Simulation summary

We ran r2SCAN meta-GGA on Cl at the (20-21)[1-210] symmetric tilt grain boundary in hcp Ru (one solute atom per 0.72 nm²) (remark: this method missed its lab check) and found that its segregation energy at the most stable site, relative to a substitutional site in bulk Ru (negative = favorable segregation) is -1.48 eV.
When Pt at the coincidence interface of Ru(0001) with β-Si3N4(0001) (one solute atom per 1.58 nm², matched at 25:3 surface cells, rotated by 30°, Si3N4 strained by 2.6% and 2.6%) is calculated with RPBE (remark: not checked against measurements; an idealized interface, with no sites tried inside the Si3N4), the segregation energy at the most stable site, relative to a substitutional site in bulk Ru (negative = favorable segregation) is -0.66 eV.